Crystal  Symmetry  Case  Method  Remark  Result
boron nitride  F-43m  H_i-H_i complex, charge +1, spin 1/2, about C3v symmetry, nucleus: N with 4 B at 1.51 to 1.57 Å, 3.07 Å from the atom with the most spin, mean of 3 alike  r²SCAN on HSE06 geometries  this charge is never the stable one  ∫(ρ↑ − ρ↓) dV over the atom's Voronoi cell 0.014 electrons
bilayer of H-MoSTe (S-Mo-Te from the bottom) in AbA CaC stacking  -  stacking written from the bottom layer up, anion sites capitalized  optB86b-vdW  not checked against measurements; rough, as the gap is nearly or fully closed  ΔV (top vacuum − bottom vacuum) 2575.6 mV; interlayer shear phonon frequency with the layers treated as rigid 15.0 1/cm; ω_LBM (rigid layers) 29.5 1/cm
copper dialuminide  I4/mcm  scandium diffusing by the vacancy mechanism, on the Al sublattice, in a pair with one Al vacancy  PBEsol on r²SCAN geometries  not checked against measurements; an upper bound; activation energies built on it missed their lab check  Em in the (110) plane 1.69 eV; upper bound on the barrier to 3D long-range migration, Em 2.42 eV; highest transition-state energy among the impurity hops, referenced to the ground-state impurity–vacancy complex 1.46 eV
reaction PtF6(g) + 1/2 B2H6(g) → Pt(s) + BF3(g) + 3 HF(g)  -  -  ωB97M-V with measured sublimation enthalpies  this method missed its lab check  ΔH_rxn(298 K) -14.66 eV
fluorinated anatase TiO2(101), with 10.3 F per nm²  -  reaction Ti(HCOO)* + F* + HCOOH(g) → Ti(HCOO)2* + HF(g) at a top Ti atom (originally bonded to 4 O and 2 F), 1.16 nm² cell  rev-vdW-DF2//r²SCAN+rVV10  not checked against measurements  reaction energy of the ligand's uptake 0.31 eV
beta-Si3N4  P63/m  Tc on Si's site, net spin 1 μB at charge +2 and 2 μB at charge +1  HISS  such values missed their lab check  reorganization energy in charge state +2, from the optimized geometry of charge state +1 0.76 eV; HR factor, q = +2, starting at the q = +1 geometry 13; effective mode energy in charge state +2, one-dimensional +2/+1 configuration coordinate 48 meV; reorganization energy in charge state +1, from the optimized geometry of charge state +2 0.79 eV; HR factor, q = +1, starting at the q = +2 geometry 13; effective mode energy in charge state +1, one-dimensional +2/+1 configuration coordinate 49 meV
CaMgSi2O6 glass  -  reaction Si-O + NH3 → Si-NH2 + H-O of one molecule with one Si-O bond, at a representative 1.68 Å Si–O bond, with the attacked Si coordinated by 4 O, and the leaving O by 2 Si and 1 Ca at 89° and 124° to that bond  transition-state theory on r²SCAN+rVV10  not checked against measurements; a learned potential made the glass; other bonds change too; the highest of 2 saddles; includes the molecule's move from another atom, where it may react more easily; rough, as the saddle's unstable mode wasn't resolved; no tunnelling or back reaction  log10 prefactor (s⁻¹, incl. ZPE term, 25 °C) 13.1; log10 prefactor (s⁻¹, incl. ZPE term, 400 °C) 12.9; log10 prefactor (s⁻¹, incl. ZPE term, 900 °C) 12.8
dissociation of adsorbed SiHCl3 into adsorbed SiHCl2 and adsorbed Cl on the Si-terminated (011) surface of IrSi (b < a < c setting) precovered with 7.6 Si per nm²  -  periodic surface cell of 1.57 square nanometres  harmonic transition-state theory on r²SCAN+rVV10//rev-vdW-DF2  the same calculation in rev-vdW-DF2 missed its lab check on clean surfaces' barriers; the saddle is mainly another motion than the bond's breaking  log10 of the forward rate coefficient in s⁻¹ at 200 °C 7.9; log10 of the forward rate coefficient in s⁻¹ at 300 °C 8.6; log10 of the forward rate coefficient in s⁻¹ at 400 °C 9.2; log10 of the reactive sticking coefficient at 300 °C -3.5
bixbyite In2O3  Ia-3  vanadium (V, which isn't a vacancy) on In's site, charge +1, spin 1/2, on the In site with 6 O at a mean 2.19 Å, about C2 symmetry, nucleus: In with 6 O at 2.13 to 2.26 Å, 3.35 Å from the atom with the most spin, mean of 2 alike  HSE06  -  ∫(ρ↑ − ρ↓) dV over the atom's Voronoi cell 0.005 electrons; atomic s spin population ρs (PAW sphere) 0.004 electrons; PAW-sphere p spin population of the atom 0.002 electrons
reaction Hf(MeCp)2(NH)* → Hf(MeCp)2N* + H* on Hf/N-terminated HfN(100)  -  -  harmonic transition-state theory on rev-vdW-DF2  this method missed its lab check on barriers; an adsorbate's ring lies on the surface, and has nearly left its metal  log10 of the forward rate coefficient in s⁻¹ at 200 °C -4.3; log10 of the forward rate coefficient in s⁻¹ at 300 °C -1.3; log10 of the forward rate coefficient in s⁻¹ at 400 °C 0.9; common logarithm of the rate constant of the back reaction in s⁻¹ per site, at 300 °C and unit coverages -0.1
non-crystalline In-Ga oxide of metal composition In:Ga = 1:5  -  O atom (neighbours Ga at 1.95 Å (which has 3 O), Ga at 2.00 Å (5 O), In at 2.10 Å (3 O), In at 2.58 Å (5 O); 2.59 Å from the defect) at an O vacancy holding one H (charge -1; as H on metal; the missing O was bonded to 1 In and 2 Ga; nearest metals In at 1.8 Å, Ga at 2.0 Å, Ga at 2.2 Å, Ga at 3.3 Å and Ga at 3.5 Å)  LAK ΔSCF on r²SCAN geometries  not checked against measurements; a learned potential made the glass; metals trap two of the electrons, and in HSE06 such forms are almost never as stable as charge +1; without the cell's charged background, about 0.2 eV higher per unit of positive charge  O 1s chemical shift in binding energy, referenced to the average of all O sites in the defect-free film -0.21 eV
zinc-blende GeSi  -  N_i center, ordered host, 1×10²⁰ defects per cm³ in charge state +1, excluding free-carrier scattering  r²SCAN + T-matrix and Boltzmann transport  this method missed its lab check on dopants that give free carriers; rough, as its electronic state depends on the k-points; the real, disordered material conducts heat much less well  loss of lattice thermal conductivity (LTC) at 300 K 68 %; additional thermal resistivity at 300 K 17 m K/kW
the gas-phase protolysis Zr(OH)F3 + H2O → Zr(OH)2F2 + HF  -  -  ωB97M-V//ωB97X-D3(BJ)  this method missed its lab check on activation energies; the saddle lies below the separated products  enthalpic barrier at 298 K from infinitely separated reactants along the singlet reaction path 7.0 kJ/mol
amorphous In-Ga oxide (In:Ga = 1:1)  -  O atom (bonded to 2 In and 1 Ga; 2.71 Å from the defect) at interstitial H (charge -1; as H on metal; nearest metals Ga at 1.5 Å, Ga at 2.6 Å, Ga at 2.9 Å, In at 2.9 Å and Ga at 3.0 Å)  LAK on r²SCAN geometries  such values missed their lab check; a learned potential made the glass; usually not the lowest form at this charge; includes a lasting rearrangement of the glass  ¹⁷O quadrupole coupling C_Q (eQV_zz/h) 6.48 MHz
hydroxylated m-HfO2(-111) surface (OH coverage: 2.3 nm⁻² terminal, 2.3 nm⁻² bridging)  -  band of the bend of OH bonded to two Hf (mixed with the antisymmetric Mo-O stretch of O bonded to Hf and Mo; the 3rd highest in wavenumber of 4 such; one mode per cell) at the reacting site before the step O-H* + O-MoO2Cl* → (O)2MoO2* + HCl (earlier: MoO2Cl2 binds at O-H and loses Cl as HCl), slab model with a cell area of 1.3 nm²  PBEsol  not checked against measurements; other bonds also changed, which the equation doesn't show  IR intensity per cell from the dynamic dipole normal to the surface 20 km/mol
amorphous In-Ga-Zn oxide (In:Ga:Zn = 3:1:2)  -  Zn atom (bonded to 4 O; 2.83 Å from the defect) at an O vacancy with one H 3.6 Å away (charge -1; as H on metal; the missing O was bonded to 3 In and 1 Ga; the metals nearest to the vacant site are Zn at 1.5 Å, Ga at 1.6 Å, In at 2.5 Å, Zn at 2.8 Å and Zn at 3.5 Å)  LAK on r²SCAN geometries  such values missed their lab check; a learned potential made the glass; it may ionize in a larger cell; metals trap two of the electrons, and in HSE06 such forms are almost never as stable as charge +1  ⁶⁷Zn quadrupole coupling constant (C_Q) 14.4 MHz